According to r2SCAN+rVV10, Ga2SSeTe (Cc) has a hull distance of 37 meV per atom, a cohesive energy per atom of 3.48 eV/atom, a crystallographic density Dx of 4.77 g/cm3 and a formation energy E_f calculated with spin–orbit coupling (SOC) of -0.604 eV/atom.